Computed values

formula	case	theory	remark	Ea from the adsorbed reactant [eV]
*CH3CHC(O)CCHC → *CH2CHC(O)CCHC + *H over Mo(110)	-	rev-vdW-DF2	this method missed its lab check	0.34
the reaction Ru(chd)* → Ru(cyclo[CH2CHCHCHCHCH])* + H* on Ru(0001)	chd: 1,3-cyclohexadiene	optB88-vdW//rev-vdW-DF2	the same calculation in rev-vdW-DF2 missed its lab check; the barrier may be too low, as DFT didn't follow the whole path	0.62